Computed values

1. Al3P2As (P3m1, No. 156): PBEsol frequency of the lowest Γ-point optical mode (negative values denote imaginary frequencies) 75.05 cm⁻¹, average ε_∞ 8.678